At the DFT (r2SCAN) level, Ca2Pt7GaSi3 in I-4m2 shows a D(EF) with spin-orbit interaction of 0.24 per eV per atom. According to DFT (r2SCAN), Pt9Cu2Au in P4/mmm has a D(EF) with spin-orbit interaction of 0.84 per eV per atom.